DFT results

1. iridium diselenide (P-3m1): r²SCAN shear modulus G 26 GPa, elastic modulus 69 GPa
2. Pr2HoTaN4 (C2/c): GGA-PBEsol bulk elastic modulus 186 GPa
3. MgTi2N3 (Immm), (001) face, slab: large: r²SCAN DFT-r2SCAN adsorption energy of atomic hydrogen 0.35 eV
4. RbNd2PTe2 (P-3m1): r2SCAN+rVV10 theoretical density 5.45 g/cm^3, E_compound − E_competing phases 46 meV atom⁻¹
5. W2Re3O2N8H5 (P1), (001) face: r2SCAN+rVV10 E_surf 1.1 J/m²
6. barium metatantalate (Fm-3m): HSE calculated VBM–CBM gap 3.4 eV; vs experimental value: BaTa2O6 (orthorhombic): band gap = 4.1 eV
7. Rb6In2NHS5 (P1): r2SCAN+rVV10 self-trapping energy of the hole polaron 0.68 eV, self-trapped hole level depth 1.44 eV
8. Ba2AgO3 (Immm): r2SCAN+rVV10 theoretical density 6.66 g/cm^3, E_compound − E_competing phases -47 meV atom⁻¹, energy of cohesion 4.80 eV/atom, DOS at the Fermi level 0.10 per eV per atom